First-principles data

[MS-PBEl] Al1 Mn1, (100)-oriented film, thickness: approx. 8 Å, indexing: ordered cell, substitution: Ga for outermost Al: electron work function = 4.56 eV
[PBEsol] RhPt8Pd2 in C2/m, (100) surface, 13.6 Å film: electron work function = 5.12 eV
[PBEsol] Cs1 K2 O4 Os1 in I-4m2, tetragonal, (100) surface plane, 9.6 Å slab: electron work function = 3.11 eV
[MS0] Nb2 Ru1, (001)-oriented film, thickness: approx. 10 Å: electron work function = 4.04 eV